DFT results

silanol-terminated SiO2 (α-cristobalite, (101) face) with 4.9 single ≡Si–OH sites per nm², surface O atom (bonded to Si, and to Hf of the adsorbate; 0.3 Å below the adsorbate-free surface's top heavy atom) beside the adsorbed product of the step O-Hf(NEtMe)3* + N2H4 → O-Hf(NEtMe)2(NHNH2)* + HNEtMe (earlier: Hf(NEtMe)4 binds at O-H and loses NEtMe as HNEtMe), coverage 0.61 per nm²; HSE06 ΔSCF on r2SCAN+rVV10 geometries (remark: its lab check passed, but had no case like this; the product may have lower forms); core-level O 1s binding energy (from the vacuum level of the adsorbate-free surface, calibrated to one measured line) 536.52 eV; core-level O 1s binding-energy shift (relative to the substrate's own line) -1.43 eV
InGaZnO4 (amorphous, 6.9 surface OH per nm²), surface O atom (bonded to Ga, and to Si of the adsorbate; level with the adsorbate-free surface's top heavy atom) beside the adsorbed product of the step O-SiH3* + H2O → O-SiH2(OH)* + H2 (earlier: SiH3(NiPr2) binds at O-H and loses NiPr2 as HNiPr2), coverage 0.86 per nm²; HSE06 ΔSCF on r2SCAN+rVV10 geometries (remark: its lab check passed, but had no case like this; one small patch, and a learned potential made the glass; the surface is metastable, as it has a lower form; the product may have lower forms); core-level O 1s binding energy (from the vacuum level of the adsorbate-free surface, calibrated to one measured line) 536.05 eV; core-level O 1s binding-energy shift (relative to the substrate's own line) 1.51 eV
clean (110) surface of molybdenum, O atom (bonded to C and Si) of intact adsorbed Si(OEt)4, coverage 0.89 per nm²; r2SCAN ΔSCF on r2SCAN+rVV10 geometries (remark: its lab check passed, but had no case like this; partly dissociated, with a bond stretched by over 18%; the hole is probably overscreened in this small cell); core-level O 1s binding energy (from the Fermi level, calibrated to one measured line) 532.23 eV
gaseous phenol, O atom (bonded to H and C), isolated molecule; RPBE ΔSCF on r2SCAN+rVV10 geometries; core-level O 1s binding energy (from the vacuum level, calibrated to one measured line) 539.25 eV; core-level O 1s binding-energy shift (relative to O bonded to 2 H in gaseous H2O) -0.65 eV
Al2O3 (amorphous, 7.2 surface OH per nm²), surface O atom (bonded to H and Al, and to B of the adsorbate; 0.6 Å below the adsorbate-free surface's top heavy atom) beside intact adsorbed BMe3, coverage 0.90 per nm²; HSE06 ΔSCF on r2SCAN+rVV10 geometries (remark: its lab check passed, but had no case like this; one small patch, and a learned potential made the glass; the surface is metastable, as it has a lower form); core-level O 1s binding energy (from the vacuum level of the adsorbate-free surface, calibrated to one measured line) 537.32 eV; core-level O 1s binding-energy shift (relative to the substrate's own line) 1.33 eV
clean (111) surface of copper, O atom (bonded to C; O-C 1.17 Å; one of 2 alike) of intact adsorbed tricarbonyl(1,3-cyclohexadiene)ruthenium, coverage 1.14 per nm²; PBEsol ΔSCF on r2SCAN+rVV10 geometries (remark: its lab check passed, but had no case like this; at best metastable, as a reacted form is lower); core-level O 1s binding energy (from the Fermi level, calibrated to one measured line) 531.81 eV
hydroxylated β-Ga2O3(010) surface with 5.8 terminal and 5.8 bridging OH groups per nm², surface O atom (bonded to 2 Ga, and to Ga of the adsorbate; 1.7 Å below the adsorbate-free surface's top heavy atom) beside the adsorbed product of the step O-H* + GaMe3 → O-GaMe2* + CH4, coverage 0.73 per nm²; r2SCAN ΔSCF on r2SCAN+rVV10 geometries (remark: its lab check passed, but had no case like this; the product may have lower forms); core-level O 1s binding energy (from the vacuum level of the adsorbate-free surface, calibrated to one measured line) 535.96 eV; core-level O 1s binding-energy shift (relative to the substrate's own line) 0.22 eV; initial-state part of the O 1s shift (relative to the substrate's own line) 0.23 eV; final-state (screening) part of the O 1s shift (relative to the substrate's own line) -0.01 eV
Ir(111) with one fcc-bound O atom per four top-layer Ir atoms (2×2 periodicity), surface O atom (bonded to Ir, and to C and Al of the adsorbate; 0.9 Å above the adsorbate-free surface's top heavy atom) beside reacted AlMeCl2 (split into AlCl2 (on Ir and O) and CH3 (on O)), coverage 0.98 per nm²; PBEsol ΔSCF on r2SCAN+rVV10 geometries (remark: its lab check passed, but had no case like this; other products may be lower); core-level O 1s binding energy (from the Fermi level, calibrated to one measured line) 531.24 eV
amorphous Al2O3 film with W(110) top and bottom electrodes and 6.2 × 10¹⁴ cm⁻² of extra oxygen, mean line of the regular O atoms 3 to 5.5 Å from the metal in the amorphous Al2O3 in a stack; LAK ΔSCF on r2SCAN geometries (remark: one small model of the interface; the stack has a lower, rebuilt form; the oxide's binding energies are probably too high); core-level O 1s binding energy (from the Fermi level, calibrated to one measured line) 532.12 eV
HfO2 (amorphous, 6.7 surface OH per nm²), surface O atom (bonded to 2 H and Hf; donating an H bond to O; 0.1 Å below the adsorbate-free surface's top heavy atom) beside reacted SiCl4 (split into Cl3Si (on O) and Cl (on Hf)), coverage 0.84 per nm²; HSE06 ΔSCF on r2SCAN+rVV10 geometries (remark: its lab check passed, but had no case like this; one small patch, and a learned potential made the glass; other products may be lower); core-level O 1s binding energy (from the vacuum level of the adsorbate-free surface, calibrated to one measured line) 538.94 eV; core-level O 1s binding-energy shift (relative to the substrate's own line) 4.59 eV
amorphous HfO2 between TiN(001) electrodes with 5.2 more O per nm², O atom (bonded to 1 H at 0.97 Å, 1 Ti at 2.00 Å and 1 Hf at 2.39 Å; bonded to the added H; 2.1 Å into the amorphous HfO2 from the electrode's outer plane) at interstitial H (2.4 Å into the amorphous HfO2 from the electrode's outer plane) in a stack; PBEsol ΔSCF on r2SCAN geometries (remark: atoms' shifts narrowly missed their lab check; one small model of the interface; the stack has a lower, rebuilt form; the oxide's binding energies are probably too high); core-level O 1s binding energy (from the Fermi level, calibrated to one measured line) 531.11 eV
hydroxylated monoclinic ZrO2(-111), with 4.5 bridging OH per nm², O atom (in CHO2; bonded to C, and to Zr of the surface; one of 2 alike) of reacted HCOOH (split into CHO2 (on Zr) and H (on O)), coverage 0.75 per nm²; r2SCAN ΔSCF on r2SCAN+rVV10 geometries (remark: its lab check passed, but had no case like this; other products may be lower); core-level O 1s binding energy (from the vacuum level of the adsorbate-free surface, calibrated to one measured line) 537.13 eV; core-level O 1s binding-energy shift (relative to the substrate's own line) 2.47 eV; initial-state part of the O 1s shift (relative to the substrate's own line) 1.20 eV; final-state (screening) part of the O 1s shift (relative to the substrate's own line) 1.27 eV
Ge(100)-(2×1) slab with one OH at the same end of every dimer in a row and one H at the opposite end, surface O atom (bonded to Ge, and to Hf of the adsorbate; level with the adsorbate-free surface's top heavy atom) beside the adsorbed product of the step O-H* + Hf(NMe2)4 → O-Hf(NMe2)3* + HNMe2, coverage 0.78 per nm²; HSE06 ΔSCF on r2SCAN+rVV10 geometries (remark: its lab check passed, but had no case like this; the product may have lower forms); core-level O 1s binding energy (from the vacuum level of the adsorbate-free surface, calibrated to one measured line) 534.84 eV
clean (0001) surface of ruthenium, O atom (bonded to C, and to Ru of the surface) of intact adsorbed CF3COOH, coverage 0.99 per nm²; r2SCAN ΔSCF on r2SCAN+rVV10 geometries (remark: its lab check passed, but had no case like this); core-level O 1s binding energy (from the Fermi level, calibrated to one measured line) 530.23 eV
gaseous trichlorooxovanadium (VOCl3), O atom (bonded to V), isolated molecule; r2SCAN ΔSCF on r2SCAN+rVV10 geometries (remark: its lab check passed, but lacked some of these elements); core-level O 1s binding energy (from the vacuum level, calibrated to one measured line) 538.46 eV; core-level O 1s binding-energy shift (relative to O bonded to 2 H in gaseous H2O) -1.44 eV; initial-state part of the O 1s shift (relative to O bonded to 2 H in gaseous H2O) 1.81 eV; final-state (screening) part of the O 1s shift (relative to O bonded to 2 H in gaseous H2O) -3.25 eV
TiN(001)/a-Al2O3/TiN(001) (+5.2 O/nm²), O atom (bonded to 3 Al at 1.77 to 1.92 Å; 2.7 Å from the defect's centre; 3.8 Å into the amorphous Al2O3 from the electrode's outer plane) at H on O's site (1.8 Å into the amorphous Al2O3 from the electrode's outer plane) in a stack; r2SCAN ΔSCF (remark: atoms' shifts narrowly missed their lab check; one small model of the interface; the stack has a lower, rebuilt form; the oxide's binding energies are probably too high); core-level O 1s binding energy (from the Fermi level, calibrated to one measured line) 531.15 eV
bare Rh(111), O atom (bonded to 2 H, and to Rh of the surface) of intact adsorbed H2O, coverage 1.01 per nm²; r2SCAN ΔSCF on r2SCAN+rVV10 geometries; core-level O 1s binding energy (from the Fermi level, calibrated to one measured line) 533.15 eV
hydroxylated rutile SnO2(110), with 4.7 terminal OH and 4.7 bridging OH per nm², surface O atom (bonded to H and Sn, and to Hf of the adsorbate; 0.1 Å above the adsorbate-free surface's top heavy atom) beside the adsorbed product of the step O-H* + HfCl4 → O-HfCl3* + HCl, coverage 0.78 per nm²; r2SCAN ΔSCF on r2SCAN+rVV10 geometries (remark: its lab check passed, but had no case like this; the product may have lower forms); core-level O 1s binding energy (from the vacuum level of the adsorbate-free surface, calibrated to one measured line) 537.41 eV; core-level O 1s binding-energy shift (relative to the substrate's own line) 1.41 eV; initial-state part of the O 1s shift (relative to the substrate's own line) 0.42 eV; final-state (screening) part of the O 1s shift (relative to the substrate's own line) 0.99 eV
clean RuAl(110) surface, O atom (bonded to C; one of 3 alike) of intact adsorbed Mo(CO)6, coverage 1.00 per nm²; PBEsol ΔSCF on r2SCAN+rVV10 geometries (remark: its lab check passed, but had no case like this; at best metastable, as a reacted form is lower; a charge-transfer final state, so the main line may lie higher); core-level O 1s binding energy (from the Fermi level, calibrated to one measured line) 532.55 eV
pristine CoSi2(111) terminated by a complete Si–Co–Si triple layer, O atom (bonded to C, and to Si of the surface; O-C 1.28 Å, O-surface Si 1.82 Å) of intact adsorbed W(CO)6, coverage 0.91 per nm²; r2SCAN ΔSCF on r2SCAN+rVV10 geometries (remark: its lab check passed, but had no case like this; partly dissociated, with a bond stretched by over 18%; at best metastable, as a reacted form is lower); core-level O 1s binding energy (from the Fermi level, calibrated to one measured line) 532.11 eV
bare bixbyite In2O3(111), surface O atom (bonded to 3 In, and to Si of the adsorbate; 0.1 Å above the adsorbate-free surface's top heavy atom) beside the adsorbed product of the step SiMe3(NMe2) → SiMe3* + NMe2*, coverage 0.56 per nm²; r2SCAN ΔSCF on r2SCAN+rVV10 geometries (remark: its lab check passed, but had no case like this; the product may have lower forms); core-level O 1s binding energy (from the vacuum level of the adsorbate-free surface, calibrated to one measured line) 536.13 eV; core-level O 1s binding-energy shift (relative to the substrate's own line) 1.19 eV; initial-state part of the O 1s shift (relative to the substrate's own line) 0.61 eV; final-state (screening) part of the O 1s shift (relative to the substrate's own line) 0.58 eV
gaseous trimethoxyphosphine (P(OMe)3), O atom (bonded to C and P; one of 3 alike), isolated molecule; HSE06 ΔSCF on r2SCAN+rVV10 geometries; core-level O 1s binding energy (from the vacuum level, calibrated to one measured line) 538.19 eV; core-level O 1s binding-energy shift (relative to O bonded to 2 H in gaseous H2O) -1.71 eV
clean cubic TaN(100) in a distorted geometry, O atom (in OH; bonded to H, and to Ta of the surface; donating an H bond to O; one of 2 alike) of reacted H2O2 (split into 2 × OH (on Ta)), coverage 0.65 per nm²; r2SCAN ΔSCF on r2SCAN+rVV10 geometries (remark: its lab check passed, but had no case like this; the thin slab distorts; the surface is metastable, as it has a lower form; the slab is probably too thin, so it may be 0.4 eV off; other products may be lower); core-level O 1s binding energy (from the Fermi level, calibrated to one measured line) 530.99 eV
hydroxylated wurtzite ZnO(0001), with 5.6 bridging OH per nm², surface O atom (bonded to Zn, and to Hf of the adsorbate; accepting an H bond from O; 0.5 Å above the adsorbate-free surface's top heavy atom) beside the adsorbed product of the step O-H* + Hf(NMe2)4 → O-Hf(NMe2)3* + HNMe2, coverage 0.92 per nm²; HSE06 ΔSCF on r2SCAN+rVV10 geometries (remark: its lab check passed, but had no case like this; the slab has an unscreened polarization field; the slab's own field lowers the top's lines by roughly 0.2 eV against the substrate's; the product may have lower forms); core-level O 1s binding energy (from the vacuum level of the adsorbate-free surface, calibrated to one measured line) 532.36 eV; core-level O 1s binding-energy shift (relative to the substrate's own line) -0.76 eV
amorphous HfO2 film with W(110) top and bottom electrodes and 6.2 × 10¹⁴ cm⁻² of extra oxygen, O atom (bonded to 3 W at 2.09 to 2.15 Å and 1 Hf at 2.25 Å; 1.4 Å outside the electrode's outer plane) in a stack; PBEsol ΔSCF on r2SCAN geometries (remark: atoms' shifts narrowly missed their lab check; one small model of the interface; the stack has a lower, rebuilt form; the oxide's binding energies are probably too high); core-level O 1s binding energy (from the Fermi level, calibrated to one measured line) 531.45 eV
bare TiN(100), O atom (bonded to C, and to Ti of the surface; O-C 1.22 Å, O-surface Ti 2.14 Å; one of 2 alike) of intact adsorbed tricarbonyl(2,3-dimethylbutadiene)ruthenium, coverage 0.86 per nm²; r2SCAN ΔSCF on r2SCAN+rVV10 geometries (remark: its lab check passed, but had no case like this); core-level O 1s binding energy (from the Fermi level, calibrated to one measured line) 532.38 eV
bare C54-TiSi2(001), O atom (bonded to 2 H, and to Ti of the surface) of intact adsorbed H2O, coverage 0.64 per nm²; r2SCAN ΔSCF on r2SCAN+rVV10 geometries (remark: its lab check passed, but had no case like this; the thin slab distorts; the surface is metastable, as it has a lower form); core-level O 1s binding energy (from the Fermi level, calibrated to one measured line) 534.35 eV
Si3N4 (amorphous, 4.3 NH2 + 4.3 NH per nm²), O atom (in C9H10O2Ru; bonded to C) of reacted RuCpEt(CO)2 (inserted into a surface Si-N bond), coverage 0.86 per nm²; HSE06 ΔSCF on r2SCAN+rVV10 geometries (remark: its lab check passed, but had no case like this; one small patch, and a learned potential made the glass; the surface is metastable, as it has a lower form; other products may be lower); core-level O 1s binding energy (from the vacuum level of the adsorbate-free surface, calibrated to one measured line) 536.31 eV
hydroxylated (001) face of anatase-phase TiO2 bearing 4.7 terminal OH groups per square nanometer; r2SCAN ΔSCF on r2SCAN+rVV10 geometries (remark: the real surface's full reconstruction is left out); core-level O 1s binding energy (interior line, about 5 Å deep, from the vacuum level, calibrated to one measured line) 535.65 eV